First-principles data

the aqueous cleavage of the Hf-O bond of Hf(OH)3-OHf(OH)3 (a cluster model of HfO2) by OH⁻, 3 further explicit waters, etchant at 1 mol/L, hydrolysis by ωB97M-V/C-PCM//B3LYP-D4 (remark: this method missed its lab check; the metal has fewer neighbors than in many solids, so may react far more easily than its film; the metal may hold too few waters; ωB97M-V's barriers on metals are below measured ones; forms with a further bridge, which can be much lower, were left out) -> Gibbs energy of activation at 25 °C taken as the largest increase from the reactants or any preceding minimum 60.8 kJ mol⁻¹, lg(k/s⁻¹) per bond from Eyring theory at 25 °C and c(etchant) = 1 mol/L 2.1